Computed values

RPBE on r²SCAN geometries run on Pd on Ta's site in amorphous Ta39Al14N47, mean over sites (remark: not checked against measurements; a learned potential made the glass; some hops differ from the host atom's; some hops don't start from their lowest state; sites were chosen for an easy hop of the host's atom) finished: binding energy of the solute–V_Ta pair at neighbouring sites (positive = bound) = -0.56 eV, excess activation energy of vacancy-mediated hopping over Ta's own (hop barrier difference less vacancy binding) = -0.43 eV
PBEsol on r²SCAN geometries run on Sn_Ta substitutional defect in amorphous Ta50Si20N30, mean across local environments, one per site (remark: not checked against measurements; a learned potential made the glass; sites were chosen for an easy hop of the host's atom) finished: binding energy of the solute–V_Ta pair at neighbouring sites (positive = bound) = 0.57 eV